First-principles data

## rhombohedral hafnium zirconium nitride (Hf4ZrN5) (No. 166)
DFT-r2SCAN results
enthalpy of formation: -1.90 eV per atom

## triclinic Mg7TcBe8Si16P32 (No. 1)
DFT-r2SCAN results
enthalpy of formation: -0.40 eV per atom

## antifluorite Li2Se (Fm-3m)
r2SCAN+rVV10 results
enthalpy of formation: -1.42 eV per atom
measured: formation enthalpy -419.2 kJ/mol (298.15 K)

## hexagonal calcium iridium oxide (Ca2IrO4) (No. 189)
DFT-r2SCAN results
enthalpy of formation: -2.24 eV per atom